AuSnSb (F-43m) by DFT-HSE06 → DOS near EF (about ±0.4 eV) 0.306 states/eV per atom
AgSnBi (F-43m), neutral tin self-interstitial, 24 atoms per supercell by DFT-r2SCAN → DOS near EF (about ±0.4 eV) 0.359 states/eV per atom
Zr15C10N2O3 (P-1), far pair by HISS → DOS near EF (about ±0.4 eV) 0.223 states/eV per atom
HfRhCoGa (F-43m) by DFT-PBEsol → DOS near EF (about ±0.4 eV) 0.711 states/eV per atom, degree of spin polarisation around EF 1.71 %, maximum local spin moment 0.091 μB
La8P3NTe4 (R-3m), neutral tellurium self-interstitial, 32 atoms per supercell by DFT-PBEsol → DOS near EF (about ±0.4 eV) 0.313 states/eV per atom
Ni5InTe (P4/mmm), neutral tellurium monovacancy, 28 atoms per supercell by HSE12s → DOS near EF (about ±0.4 eV) 0.446 states/eV per atom
6R-tantalum diselenide (R3m) by SOGGA → DOS near EF (about ±0.4 eV) 0.547 states/eV per atom
TiTaSn4 (I4/mcm) by DFT-r2SCAN → DOS near EF (about ±0.4 eV) 0.566 states/eV per atom
MgIrRhAl (F-43m) by r2SCAN+D3(BJ) → DOS near EF (about ±0.4 eV) 0.279 states/eV per atom
Y2Au3Al4Sn (C222) by DFT-HSE06 → DOS near EF (about ±0.4 eV) 0.255 states/eV per atom
Zr5RuSb3 (P63/mcm) by rev-vdW-DF2 → DOS near EF (about ±0.4 eV) 0.779 states/eV per atom
Pt2PdSi4 (R-3m), iridium on the platinum site, sublattice concentration 1/8 by N12 → DOS near EF (about ±0.4 eV) 0.336 states/eV per atom